Calculated properties

BiSc3S6 (P21/m); HSE06; net magnetic moment: 0.00 μB per atom
magnetoplumbite-type strontium hexagallate; r²SCAN+rVV10; net magnetic moment: 0.00 μB per atom